First-principles data

Q: What does TASK give for an O vacancy with 2 N in place of 2 O beside it near the interface of amorphous SiO2 on amorphous InGaZnO4 (1.3 Å into the amorphous InGaZnO4 from interface 1) (remark: one site in one model; one charge is only metastable; the glass itself may hold the carrier; includes a wider rearrangement of the stack; the same calculation in HSE06 missed its lab check)?
A: The (0/-1) charge transition level above the a-InGaZnO4 VBM is 3.23 eV and the (0/-2) charge transition level above the a-InGaZnO4 VBM is 2.88 eV.